An O atom (bonded to 1 In, 1 Ga and 2 Zn; 2.55 Å from the defect) at an O vacancy (charge 0; the missing O was bonded to 1 In, 1 Ga and 2 Zn; nearest metals Ga at 1.5 Å, In at 1.9 Å, Zn at 2.4 Å, Zn at 2.5 Å and Zn at 3.6 Å) in InGaZnO$_4$ (amorphous, low density, 5.24 g/cm³) was studied in HSE06 on r²SCAN geometries (remark: such values missed their lab check; a learned potential made the glass), where its electric quadrupole coupling constant C_Q of the O-17 nucleus equals 4.01 MHz.